Task: estimate the optB88-vdW//rev-vdW-DF2 result for Mo(110) with adsorbed cyclo-CH2CHCHCHCHCH (remark: the same calculation in rev-vdW-DF2 missed its lab check).
Answer: E_form using CH4 gas and H2 gas as references 4.15 eV